At the r2SCAN level, the (112̄0) facet of Zn₂Au₄YMg (R3̄m) (11.2 Å thick layer) shows a surface formation energy of 1.1 J m-2.